First-principles data

At the DFT (PBEsol) level, orthorhombic As1 In5 Sb4 in Imm2 shows a polycrystalline shear modulus in the Voigt-Reuss-Hill approximation of 21.40 GPa, an E$_{VRH}$ of 55.36 GPa, a polycrystalline Poisson's ratio ν (Hill average) of 0.294, an empirical-model Hv of 3.231 GPa, a speed of sound (longitudinal, polycrystalline) of 3.594 km/s and an aggregate shear-wave velocity V$_{S}$ of 1.943 km/s.
According to DFT (r2SCAN), tetragonal Au2 Mg1 Mn1 in P4/mmm has a mean atomic volume of 17.0 Å³ per atom.
According to rev-vdW-DF2, a 2D sheet of monoclinic Hf1 S6 Sn2 in C2/m (1 layer) has a cleavage energy of 0.29 J m⁻².
According to DFT (r2SCAN), the (001) surface of MnFe2Pt8 in C2/m (11.8 Å film) has a vacuum work function of 4.88 eV.
According to HSE06+D3, a 2D sheet of orthorhombic Al1 Ga1 S3 in Cmc2$_{1}$ (1 layer) has an average nearest-neighbour interatomic distance of 2.275 Å, a thickness excluding van der Waals radii of 6.742 Å, an a of 3.587 Å and a unit cell dimension b of 5.861 Å.
At the hybrid DFT (HSE06) level, a (010) slab of orthorhombic Ag2 Ca1 F8 Ge1 in Cmmm (11.4 Å film) shows a specific surface energy of 0.06 J m⁻².
According to DFT (PBEsol), orthorhombic Sc2 Se2 Te1 in Immm (remark: without LO-TO splitting) has a highest Γ-point phonon frequency of 253 cm-1.
At the DFT (r2SCAN) level, a 2D sheet of Bi1 Sc1 Te3 (remark: doubtful) shows an electron affinity χ of 4.63 eV.
According to DFT (r2SCAN), the point defect Si$_\text{Ge}$ (next to 1 Ge and 3 Sn) in monoclinic C1 Ge3 Sn2 in Cm (1 in 18) has a N(E) within ~0.4 eV of E$_{F}$ of 0.054 states/eV per atom.
According to DFT (r2SCAN), trigonal At3 K1 Rb2 in P$\bar{3}$m1 has an electron effective mass m* of 0.29 m0.
At the DD-RSH-CAM level, α-dimagnesium tricarbide shows a calculated maximum bandgap in the neighbourhood of the Fermi energy of 2.948 eV and a calculated occupied-unoccupied gap of 2.948 eV.
According to DFT (r2SCAN), trigonal Al3 Cu1 Hf3 Ir2 in P31m has a N(E) within ~0.4 eV of E$_{F}$ of 0.316 states/eV per atom.